Computed values

CaTiN2 (Pmmn, #59)
functional: r2SCAN
root-mean-square displacement of nitrogen atoms along a at 298 K: 0.088 angstrom
rms vibrational amplitude of N in the b direction at 298 K: 0.083 angstrom
N c-axis RMS displacement at 298 K: 0.091 angstrom

K3BiO4 (P-1)
functional: r2SCAN
root-mean-square displacement of potassium atoms along a at 298 K: 0.129 angstrom
rms vibrational amplitude of K in the b direction at 298 K: 0.127 angstrom
K c-axis RMS displacement at 298 K: 0.145 angstrom
root-mean-square displacement of bismuth atoms along a at 298 K: 0.091 angstrom
rms vibrational amplitude of Bi in the b direction at 298 K: 0.090 angstrom
Bi c-axis RMS displacement at 298 K: 0.096 angstrom

Na2SiO3 (Cmc2_1, #36)
functional: r2SCAN
root-mean-square displacement of sodium atoms along a at 298 K: 0.107 angstrom
rms vibrational amplitude of Na in the b direction at 298 K: 0.111 angstrom
Na c-axis RMS displacement at 298 K: 0.106 angstrom
root-mean-square displacement of silicon atoms along a at 298 K: 0.079 angstrom
rms vibrational amplitude of Si in the b direction at 298 K: 0.074 angstrom
Si c-axis RMS displacement at 298 K: 0.068 angstrom

RbCr3S5 (C2/m, #12)
functional: r2SCAN
root-mean-square displacement of sulfur atoms along a at 298 K: 0.085 angstrom
rms vibrational amplitude of S in the b direction at 298 K: 0.076 angstrom
S c-axis RMS displacement at 298 K: 0.081 angstrom